Calculated properties

r²SCAN gives hexagonal WMoCrC3 in P-6 a minimum optical phonon frequency ω_min at the Γ point (imaginary modes negative) of 226.0 cm-1. MACE-MPA-0 (machine-learned potential) gives monoclinic HfTi4Mn in C2/m a minimum optical phonon frequency ω_min at the Γ point (imaginary modes negative) of 100.3 cm-1. PET-OMat-S (machine-learned potential) gives monoclinic TaNbWCu3 in Pm a minimum optical phonon frequency ω_min at the Γ point (imaginary modes negative) of 55.31 cm-1. rVV10 gives AuCN in R3m a minimum optical phonon frequency ω_min at the Γ point (imaginary modes negative) of 227.6 cm-1. HSE06 gives orthorhombic YSc2AlN4 in Pmmm a minimum optical phonon frequency ω_min at the Γ point (imaginary modes negative) of -184.0 cm-1. MACE-MPA-0 (machine-learned potential) gives cubic TaNbMoNi in F-43m a minimum optical phonon frequency ω_min at the Γ point (imaginary modes negative) of 135.4 cm-1. r²SCAN predicts that Cs2K2Cd4AsP3 in Cm (at 1 GPa) has a minimum optical phonon frequency ω_min at the Γ point (imaginary modes negative) of 44.24 cm-1. PBEsol predicts that orthorhombic TaSi2 in Cmcm (with the lattice vectors of HfSi2) has a minimum optical phonon frequency ω_min at the Γ point (imaginary modes negative) of 40.16 cm-1. LDA gives cubic Cr2Ir in Fd-3m a minimum optical phonon frequency ω_min at the Γ point (imaginary modes negative) of 139.8 cm-1. PET-OMAD-S (machine-learned potential) gives tetragonal Y4Sn2N in I4/mmm a minimum optical phonon frequency ω_min at the Γ point (imaginary modes negative) of 84.66 cm-1. LDA predicts that cubic CuIn2 in Fm-3m has a minimum optical phonon frequency ω_min at the Γ point (imaginary modes negative) of 128.5 cm-1. HISS+SOC gives trigonal BaZnOSe in P3m1 (with the lattice vectors of BaZnOTe) a minimum optical phonon frequency ω_min at the Γ point (imaginary modes negative) of 65.71 cm-1. r²SCAN gives trigonal Cs4Sn3PbSb4 in P3m1 ((10-10) biaxial strain, ε∥ = -2.4%, ε⊥ = 0) a minimum optical phonon frequency ω_min at the Γ point (imaginary modes negative) of 29.70 cm-1. MACE-MPA-0 (machine-learned potential) gives tetragonal Al2CS in I-42d a minimum optical phonon frequency ω_min at the Γ point (imaginary modes negative) of 148.3 cm-1. PBEsol predicts that tetragonal MoRe8 in I4/mmm has a minimum optical phonon frequency ω_min at the Γ point (imaginary modes negative) of -93.41 cm-1. PBEsol gives tetragonal Al4NAs2P in I-4 a minimum optical phonon frequency ω_min at the Γ point (imaginary modes negative) of 115.8 cm-1.